MnFe₂ (space group P-3m1), under biaxial strain of +1.5% in the (10-10) plane
functional: PBEsol
net magnetic moment: 1.75 μB per atom